Computed values

compound, case, method, remark, result
silicon, "C-Pt pair (C_Si–Pt_Si), charge -1, Cs but nearly C3v symmetry, local vibrational mode: the 2nd highest of 2", HSE06 at r²SCAN's lattice, -, harmonic wavenumber for a supercell of 64 lattice sites with single-k-point sampling 685 cm^-1
(101) surface of α-cristobalite SiO2 with 4.9 Q³ silanols/nm², "band of the torsion of CH3 bonded to C (one mode per cell) at the reacting site after the step O-H* + Si(nPr)Cl3 → O-Si(nPr)Cl2* + HCl, 1.6 nm² cell", GGA-PBEsol, "such values missed their lab check in r2SCAN+rVV10; the product may have lower forms; less sure, as it couples to atoms that were held", wave number (harmonic) 245 cm^-1
β-Si3N4(0001) with 6.0 NH2 and 6.0 NH per nm², "band of the rock of CH3 bonded to Si (mixed with the antisymmetric Si-C stretch of CH3 bonded to Si; the 3rd highest in wavenumber of 3 such; one mode per cell) at the reacting site after the step N-H* + SiMe2(NMe2)2 → N-SiMe2(NMe2)* + HNMe2, 1.5 nm² cell", GGA-PBEsol, such values missed their lab check in r2SCAN+rVV10; the product may have lower forms, wave number (harmonic) 652 cm^-1